Computed values

Q: What does DFT (r2SCAN) give for Cd on In's site next to Se on P's site in zinc-blende InP (F-43m) (charge 0, atom: Se with 3 In at 2.68 Å and 1 Cd at 2.77 Å, part of the defect)?
A: The ground-state Bader charge of Se is -0.77 e.

Task: estimate the DFT (r2SCAN) result for N replacing Se neighboring Nb replacing W in 2H-WSe2 (P6_3/mmc) (2H polytype, experimental lattice constants, charge state 0).
Answer: mean Bader charge on 2 Se atoms at 4.2 Å from the defect centre -0.55 e and net Bader charge of one tungsten atom located 4.2 Å from the centre of the defect 1.10 e